First-principles data

Sr2UCu2S5 [C2/m] was studied in HSE12, where its magnetic moment equals 0.20 Bohr magnetons per atom.
Within HSE12s, Zr3Cr2N5 [#12] is found to have a magnetic moment of 0.44 Bohr magnetons per atom.
The (001) surface of Pt2Ni8Ga [C2/m] (10.9 Å film) was studied in HSEsol, where its magnetic moment equals 0.65 Bohr magnetons per atom.
Within TM, Ti3In2 [R-3m] is found to have a magnetic moment of 0.27 Bohr magnetons per atom.
Within PBEsol, PrZnSbO (101) [#129] (film 7.5 angstroms in thickness) is found to have a magnetic moment of 0.52 Bohr magnetons per atom.
The (101) surface of Cr2CoB2 [P4/mbm] (6.5 Å film) was studied in r2SCAN, where its magnetic moment equals 1.01 Bohr magnetons per atom.
Fe3Ga2 (10-11) [#166] (film 10.1 angstroms in thickness) was studied in r2SCAN, where its magnetic moment equals 1.51 Bohr magnetons per atom.
Within HSE03, gadolinium orthoniobate (GdNbO4) [#13] is found to have a magnetic moment of 1.17 Bohr magnetons per atom.
A sheet of Hf2VTe6 [C2/m] (1 layer) was studied in HSE06+D3(BJ), where its magnetic moment equals 0.20 Bohr magnetons per atom.
Within r2SCAN, PuSbTe (100) [#129] (film 4.3 angstroms in thickness) is found to have a magnetic moment of 1.67 Bohr magnetons per atom.
The (110) surface of MnRuNiAl [F-43m] (8.2 Å film) was studied in r2SCAN, where its magnetic moment equals 1.06 Bohr magnetons per atom.
Co3PdNi (001) [#63] (film 8.1 angstroms in thickness) was studied in r²SCAN+rVV10, where its magnetic moment equals 1.37 Bohr magnetons per atom.
A thin film exposing the (001) face of NiPt (thickness of about 8 Å, with substitution of the outermost Ni by Fe) was studied in GAM, where its magnetic moment equals 1.20 Bohr magnetons per atom.
VAl5 (10-10) [#182] (film 12.6 angstroms in thickness) was studied in r2SCAN (remark: doubtful), where its magnetic moment equals 0.16 Bohr magnetons per atom.
Within PBEsol+U, Na2Li2NpO5 (010) [#8] (film 9.0 angstroms in thickness) is found to have a magnetic moment of 0.10 Bohr magnetons per atom.
MnFe4PtNi2 [#8] was studied in LDA, where its magnetic moment equals 1.86 Bohr magnetons per atom.